DFT results

At the PBEsol+D3(BJ) level, germanium-site aluminum (Al_Ge) in beta-germanium nitride (P6₃/m, no. 176) (1 out of 12) (remark: doubtful: it includes the strain energy of another functional's geometry) shows an energy of substitution of -1.3 eV.
According to PET-MAD-S 1.6+D3(BJ) (machine-learned potential), N substituting for S in Mg2SO (P4/mmm) (under +0.5% of biaxial strain in the (001) plane, 1 in 8) has an energy of substitution of 1.9 eV.